crystal, symmetry, case, functional, remark, result
nickel interstitial in amorphous Ta2O5, -, Fermi level in the centre of the gap, HSE06 on r²SCAN geometries, not checked against measurements; a learned potential made the glass, most stable charge state 2 e
baddeleyite-type HfO2, -, "(Mg_Hf–Ti_Hf) defect complex, spin magnetic moments of 0 and 1 μB in charge states 0 and -1, respectively, metastable in charge state -1", r2SCAN, one charge is never the lowest (negative U), offset ΔQ of the potential energy curve minima for charge states 0 and -1 6.14 amu^½ Å; largest single-atom relaxation between charge states 0 and -1 1.07 angstrom
bare W(110) surface, -, "band of the Mo-Cl stretch of Cl bonded to Mo and W (mixed with the Mo-Cl stretch of Cl bonded to Mo and two W; one mode per cell) at the reacting site before the step MoCl3* → MoCl2* + Cl* (earlier: MoCl5 dissociates at its bond to Cl, then the fragment gives Cl to the face), 1.1 nm² supercell", rev-vdW-DF2, "one Cl had left the Mo atom beforehand, which the equation doesn't show", average length of the bonds undergoing the stretching vibration 2.418 angstrom
Hf0.5Zr0.5O2 in the polar orthorhombic Pca2_1 structure with Mg replacing 3.12% of the cations and O vacancies on 1.56% (compensating) and 1.56% (uncompensated) of the O sites, -, "σ = 0, one Zr16Hf15MgO62 SQS supercell, coherent polarization reversal with polar/spacer layer exchange", r2SCAN, not checked against measurements, "energy barrier for polarization reversal 53.0 meV per formula unit; energy offset of the reversed-polarization state from the starting state, without dopant migration 21.4 meV per formula unit; switched charge density along c divided by two (Ps) 47.5 μC/cm2"
cubic Sc2O3, Ia-3, "Mg on Sc's site next to Zr on Sc's site, in its lowest form at each charge", DD-r²SCAN, the pair may not be bound; not checked against measurements, "lowest eigenvalue of the elastic dipole tensor in charge state -2, with the Fermi level at the VBM (positive for lattice expansion) 4.3 eV; intermediate principal component of the defect elastic dipole in charge state -2, Fermi energy at the valence-band maximum, positive for a defect that expands the host 6.8 eV; maximum eigenvalue of the elastic dipole tensor Pij for q = -2 and EF = E_VBM (positive = expansive) 8.0 eV"
NbSi2, P6222, "Si migration by the vacancy mechanism, self-diffusion", r2SCAN, not checked against measurements; activation energies built on it missed their lab check, migration energy in the (001) plane 0.65 eV; upper bound on the migration barrier for three-dimensional diffusion 0.86 eV
decomposition of adsorbed Ni(cyclo[CCHCHCHCH])(NO) to adsorbed Ni(NO) and adsorbed cyclo[CCHCHCHCH] on the aluminum-terminated (100) surface of NiAl, -, -, rev-vdW-DF2, "this method missed its lab check; an adsorbate's ring lies on the surface, and has nearly left its metal; a lower path, on which other bonds change too, may exist", "ETS − EIS, with the adsorbed reactant as initial state 0.80 eV"
reaction Cu(CH3CH(CH3)NC(CH3)NC(CH3)CH3)* → Cu* + CH3CH(CH3)NC(CH3)NC(CH3)CH3* on Al/Cu-terminated θ-CuAl2(101), -, -, rev-vdW-DF2, -, Cu-N bond length in the transition state (breaking bond) 2.61 angstrom; magnitude of the TS imaginary frequency with the slab atoms held fixed 27 cm-1; net QTAIM charge on the adsorbate in the transition state -2.17 e; ΔE_ZPE‡ for the forward reaction -0.02 eV
GaAs, -, "(Mg_Ga–Te_As) defect complex, charge 0, atom: Mg with 3 As at 2.51 Å and 1 Te at 2.75 Å, part of the defect", HSE06 ΔSCF on r²SCAN geometries, "such values missed their lab check, which had only other elements; one k-point can split like atoms by about 0.3 eV; the frozen core may make Mg's shifts 10 to 20% too large", Mg 2p binding energy minus that of magnesium substituting for gallium in charge state -1 0.49 eV
InAs (F-43m) at a substitutional Cl doping level of 5.6×10²⁰ cm⁻³ (As-site dopant fraction x = 3.12%), -, "periodic array of neutral dopants, at the undoped r2SCAN+rVV10 lattice, site symmetry mm2, no spin-orbit coupling", LAK on r²SCAN geometries, not checked against measurements; the host is distorted throughout the cell; one dopant per cell can't show mixed charge states, ratio of free-carrier concentration in the host bands to dopant concentration 0.00
TiRu, Pm-3m, "vacancy-mediated migration of Zr, Zr substituting for Ru together with an Ru vacancy as the initial state, whose lowest-energy solute-vacancy complex places Zr on an Ti site", PBEsol on r²SCAN geometries, the same calculation in r2SCAN missed its lab check; a structure wasn't relaxed in its final electronic state; may not be converged with the cell's size; an upper bound, diffusion activation energy at constant vacancy concentration 3.96 eV
near-interface Ge2O≡Ge• center with added Cl in GeO2/Ge(001), -, distance from interface 1 into the Ge: 0.8 Å, HSE06, "one site in one model; the site was built around H, so may be tight; a lower structure may be missing; not checked against measurements", "passivation reaction energy referenced to molecular Cl2 (EF at Ge mid-gap, negative = exothermic) -1.25 eV; energy of passivation by HCl with elimination of 1/2 H2 (EF midway between the Ge VBM and CBM, negative if exothermic) -0.27 eV"
hydroxylated hexagonal La2O3(0001) surface with 10.0 OH/nm², -, "band of the bend of OH bonded to Hf and two La (the 2nd highest in wavenumber of 4 such; one mode per cell) at the reacting site before the step O-HfCl3* + H2O → O-HfCl2(OH)* + HCl (earlier: HfCl4 binds at O-H and loses Cl as HCl), 1.2 nm² supercell", r²SCAN+rVV10, not checked against measurements; one of several forms of this termination, infrared intensity per cell for polarization perpendicular to the surface 19 km/mol
amorphous indium-zinc oxide (2:1 In:Zn), -, "O atom (neighbours Zn at 1.94 Å (which has 4 O), Zn at 1.98 Å (4 O), In at 2.04 Å (5 O); 3.44 Å from the defect) at interstitial H (charge -1; as H on metal; nearest metals Zn at 1.7 Å, In at 1.9 Å, Zn at 2.8 Å, Zn at 3.0 Å and Zn at 3.4 Å)", HSE06 on r²SCAN geometries, such values missed their lab check; a learned potential made the glass; usually not the lowest form at this charge; includes a lasting rearrangement of the glass, ¹⁷O quadrupolar coupling constant C_Q 5.01 MHz; quadrupole asymmetry parameter η 0.76
amorphous In-Ga-Zn-O (In:Ga:Zn = 1:1:4), -, "Zn atom (bonded to 4 O; 2.64 Å from the defect) at interstitial H (charge -1; as a hydroxyl; nearest metals Zn at 2.4 Å, Ga at 2.6 Å, Zn at 2.6 Å, Ga at 2.7 Å and Zn at 2.8 Å)", HSE06 on r²SCAN geometries, "such values missed their lab check; a learned potential made the glass; the structure isn't a minimum in HSE06; it may ionize in a larger cell; metals trap two of the electrons, and in HSE06 such forms are almost never as stable as charge +1; includes a lasting rearrangement of the glass", ⁶⁷Zn quadrupole coupling constant (C_Q) -17.4 MHz
"SiH2I2 on a Si0.5Ge0.5(100) slab with Si-bound OH and Ge-bound H on each dimer, on alternating sides of the row", -, associative (non-dissociative) adsorption at 0.82 nm⁻², RPBE-D3//r²SCAN+rVV10, "not checked against measurements; one random arrangement of the alloy; at best metastable, as a reacted form is lower in r2SCAN+rVV10", "energy of adsorption, negative when adsorption is favorable -0.52 eV"
TaN, P-62m, "ε-phase, tensile loading axis [10-10], lateral and shear stresses relaxed", RPBE, not checked against measurements, engineering strain corresponding to the ideal tensile strength 20 %
4H-SiC, P63mc, "Tc_Si defect, 4H polytype, charge +1, spin 1, on the quasi-cubic site of Si, about C3v symmetry, nucleus: C with 4 Si at 1.87 to 1.89 Å, 4.38 Å from the atom with the most spin, mean of 6 alike", HSE06, -, carbon-13 contact hyperfine coupling 1.01 MHz; ¹³C anisotropic hyperfine parameter b (A∥ = a + 2b) 0.36 MHz; spin density integrated over the atom's Voronoi cell 0.004 electrons; p-projected spin magnetization within the atom's PAW sphere 0.002 electrons
the gas-phase reaction AlMeCl2(NHMe2) → AlMeCl2 + HNMe2, -, -, a collision-limit estimate on CCSD(T)//PBE0-D3(BJ), not checked against measurements, "upper-bound log10 k(p→∞) at 200 °C, with k in s⁻¹ 1.8; upper-bound log10 k(p→∞) at 300 °C, with k in s⁻¹ 4.7; upper-bound log10 k(p→∞) at 400 °C, with k in s⁻¹ 6.8"
SiHI2 adsorbed on Si-terminated MnP-type RhSi(011) (axes b < a < c) precovered with 4.4 PF3 per nm², -, 1.58 nm² cell, r²SCAN+rVV10//rev-vdW-DF2, the same calculation in rev-vdW-DF2 missed its lab check on clean surfaces, "formation energy referenced to gas-phase HI, SiH4 and H2 -1.84 eV"
amorphous Al2O3 surface with 7.2 fluorine atoms per square nanometer, -, "etch step HF(g) → F (on 1 Al) + H (on 1 O), with the surface's O-Al and O-Al parted (HF splitting its H-F bond, starting over Al and O), 1.11 nm² supercell", r²SCAN+rVV10, "one patch of a glass that a learned potential made; the surface is metastable, as it has a lower form", change in outward dipole moment per cell from the initial surface to the adsorbed products -0.14 e Å
β-Si3N4(0001) with 6.0 NH2 and 6.0 NH per nm², -, "Sb atom (in C4H12N2Sb; bonded to 2 N, and to N of the surface) of the adsorbed product of the step N-H* + Sb(NMe2)3 → N-Sb(NMe2)2* + HNMe2, coverage 0.67 per nm²", HSE06 ΔSCF on r²SCAN+rVV10 geometries, "its lab check passed, but had no case like this; its calibration, in a metal, may not carry over; the product may have lower forms; less sure, as electrons probably drifted into a level that the hole pulls down", BE(Sb 3d5/2) relative to E_vac of the surface prior to adsorption (single-line experimental calibration) 533.62 eV
conversion of adsorbed RuCl2(CO)3 and adsorbed AlH3 into adsorbed RuCl(CO)3 and adsorbed AlH3Cl on Al/Ru-terminated RuAl(110), -, -, optB88-vdW//rev-vdW-DF2, this method puts whole depositions too far uphill, reaction energy for separately adsorbed reactants and products -0.35 eV
Ge(110):H (1 H per top Ge), -, "etch step (*Ge)(*GeH)2Ge• + ClF3(g) → (*Ge)(*GeH)2GeF + ClF2(g) (the dangling bond taking F from ClF3), 1.36 nm² supercell", HSE06-D3(BJ)//r²SCAN+rVV10, "its k-points omit Γ, so the gap may be too wide", theoretical energy gap Eg of the thin slab with its surface states prior to the reaction 1.14 eV; vacuum-referenced highest occupied eigenvalue of the slab prior to the step -5.04 eV; pre-reaction lowest unoccupied energy level of the slab with respect to vacuum -3.90 eV